Simulation summary

Cu2InGaSe4 (I-4), -1% biaxial strain in the (001) plane / DFT-PBE / volume: 24 Å³/atom
monoclinic TiRuO₄ (No. 14) / MACE-MPA-0 (machine-learned potential) / volume: 10 Å³/atom
monoclinic Sc₅InN₆ (No. 12), -0.8% (001) biaxial strain / MACE-MPA-0+D3(BJ) (machine-learned potential) / volume: 11 Å³/atom
cubic ordered BaZr₀.₅Ti₀.₅O₃ (No. 225), at p = 5 GPa / PET-OMAD-S (machine-learned potential) / volume: 13 Å³/atom
tetragonal In₂NP (No. 115) / DFT-r2SCAN / volume: 20 Å³/atom
orthorhombic BaAg₂ZrTe₄ (No. 35), at p = 1 GPa / MACE-MPA-0 (machine-learned potential) / volume: 34 Å³/atom
orthorhombic TiVGe₄ (No. 22), -2.4% (001) biaxial strain / DFT-PBEsol / volume: 14 Å³/atom
rhombohedral PbZnSSe (No. 160) / DFT-PBEsol / volume: 22 Å³/atom